Simulation summary

CdTi3N2 [P63/mmc] by r2SCAN → mean atomic volume 12.7 Å³/atom
lithium cadmium borate (LiCdBO3) [No. 2] by HSE06 → calculated lowest direct bandgap 4.26 eV
In4As3S(112) surface [No. 121] by r2SCAN+rVV10 → surface energy γ 0.58 J m⁻²
Mn8Co(100) surface [No. 139] by r2SCAN → surface energy γ 1.56 J m⁻²
Rh2HfSi [No. 63] by r2SCAN → second-largest principal plasma energy ħω_p as a fraction of the largest 0.63, flat-surface absorptance averaged over the solar spectrum 47 %, light transmittance τv of a layer of thickness 10 nm under daylight illumination 23 %, localized surface plasmon resonance quality factor −ε1/ε2 at 633 nm 0.00, R(633 nm) 54 %, difference in reflectivity between polarization directions at a wavelength of 633 nm 10 points
Mg6Ge2Si [No. 71] by DD-r2SCANH with spin-orbit coupling → smallest vertical gap relative to the band gap Eg, both from DD-r2SCANH 0.31 eV
Zr2CuSi2 [C2/m], (101) surface by r2SCAN → surface energy γ 2.03 J m⁻²
RbTl2Sn2 [I4/mmm], (114) surface by r2SCAN+rVV10 → vacuum work function 3.63 eV
Lu2CdO4 [Fd-3m] by r2SCAN0 → mean atomic volume 14.5 Å³/atom
AsSe2 [No. 4] by r2SCAN+rVV10 → lattice thermal conductivity along the most conductive direction at 300 K (BTE, r2SCAN) 1.41 W/mK
Ir5In2Sn5(101) surface [No. 107] by r2SCAN → surface energy γ 1.31 J m⁻²
zinc-blende mercury selenide [No. 216], wavelength: 633, thickness: 10 by PBEsol (remark: only rough, in a semimetal) → second-largest principal plasma energy ħω_p as a fraction of the largest 1